Computed values

At the HSE06 on r2SCAN geometries level, an O atom (bonded to 1 In and 3 Zn; 3.50 Å from the defect) at interstitial H (charge +1; as a hydroxyl; nearest metals Zn at 2.4 Å, Zn at 2.5 Å, Zn at 2.5 Å, In at 2.7 Å and Ga at 2.9 Å) in am-InGaZnO4 (remark: such values missed their lab check; a learned potential made the glass) shows a C_Q(¹⁷O) of -2.37 MHz.